Calculations on tetragonal Ag$_2$GaAlSe$_4$ (I-4) with r²SCAN+rVV10 yield a formation energy of -0.6 eV per atom.

With r2SCAN, we obtain for ZnY₂₇B₅₃ (P6̄m2) a formation energy of -0.6 eV per atom.